With r2SCAN+rVV10, we obtain for the reaction Ta-O + H2 → Ta-H + H-O of one molecule with one Ta-O bond in amorphous-phase Ta2O5 (product of attack on Ta with 5 O ligands, at one bond of length 1.92 Å selected for a low TS, leaving O attached to 2 Ta at 132° relative to the bond) (remark: a learned potential made the glass; reducing the cations instead may be far more favourable; the attacked bond doesn't fully break) a Bader charge on the attacked Ta atom of 2.83 e, a Bader charge on the leaving O atom of -1.28 e, a Bader charge on the attacking H atom of the molecule of -0.38 e and a partial charge (Bader) on the transferred H of 0.64 e.
Calculations on the reaction Ta-N + HF → Ta-F + H-N of one molecule with one Ta-N bond in amorphous Ta3N5 (at one 2.08 Å bond picked for a low transition state, with the attacked Ta bonded to 6 N, and the leaving N to 3 Ta at angles of 90° and 100° to the bond, in the product) with r2SCAN+rVV10 (remark: a learned potential made the glass; the molecule falls apart with no barrier; the attacked bond doesn't fully break) yield a Bader charge on the attacked Ta atom of 2.67 e, a Bader charge on the leaving N atom of -1.50 e, a Bader charge on the F atom of the molecule of -0.72 e and a partial charge (Bader) on the transferred H of 0.47 e.